Calculated properties

H-type lanthanum disilicate, under uniaxial strain of -1.5% in the [010] direction by GGA-PBEsol => low-frequency dielectric constant 15
tetragonal Hg3SnSe2Te2 [P4mm] by r²SCAN => D_calc 8.675 g cm⁻³, mean distance to the closest neighbouring atom 2.875 angstrom, lattice parameter a 4.203 angstrom, lattice constant c 12.29 angstrom, average Hg-site bond length (6 nearest neighbors) 3.017 angstrom
Be3Zn3SeTe5 [P3m1] by r²SCAN => conduction-band effective mass 0.22 m_0
triclinic TaVS5 [P-1] by PET-OMAD-S (machine-learned potential) => G_Hill 40.74 GPa, E_VRH 97.78 GPa, VRH Poisson's ratio 0.200, longitudinal sound velocity vl (polycrystalline) 4.635 km/s, transverse sound velocity vt of the polycrystalline aggregate 2.838 km/s, Debye temperature from elastic constants 353.4 K